According to DFT (r2SCAN), B2IrRh (P-6m2) has a cell volume per atom of 10.6 Å³ per atom.